We ran PBEsol on Pd2HgAg (space group #12) (+2% biaxial strain in the (010) plane) and found that its calculated energy gap is 0.00 eV.